Simulation summary

TaIrSi (space group Pnma), Cd substituting for Ta, 1 in 8
functional: r2SCAN+rVV10
DOS near E_F (about ±0.4 eV): 0.340 states/eV per atom

Mg₂YAg (space group F-43m)
functional: r²SCAN
DOS near E_F (about ±0.4 eV): 0.547 states/eV per atom

Pd₅S₂ (space group C2/c)
functional: PBEsol
DOS near E_F (about ±0.4 eV): 0.605 states/eV per atom
Voigt–Reuss–Hill shear modulus: 31.37 GPa
VRH-averaged elastic modulus E: 88.32 GPa
Poisson's ratio (Hill): 0.408
polycrystalline longitudinal sound velocity: 4.568 km/s
transverse sound velocity v_t of the polycrystalline aggregate: 1.804 km/s

Ti3PtC2 (space group P63/mmc), neutral Ti vacancy (3-fold site), 48-atom cell
functional: r²SCAN
DOS near E_F (about ±0.4 eV): 0.493 states/eV per atom

NiAs-type palladium monotelluride, Ge atom occupying a Te lattice site, 1 in 16
functional: PBEsol
DOS near E_F (about ±0.4 eV): 0.512 states/eV per atom

Cs2VBr6 (space group Fm-3m), Se substituting for Br, 1 in 24
functional: HSE06
DOS near E_F (about ±0.4 eV): 0.001 states/eV per atom
net spin magnetisation per cell: 3 μ_B
maximum local spin moment: 1.456 μ_B

Zr₂Nb₂CN (space group P4mm), W atom occupying a Nb lattice site (next to 4 C and 1 N), 1 in 8
functional: LDA
DOS near E_F (about ±0.4 eV): 0.732 states/eV per atom

Hf₄SSe₄Te₃ (space group P1)
functional: r2SCAN+rVV10+SOC
DOS near E_F (about ±0.4 eV): 0.187 states/eV per atom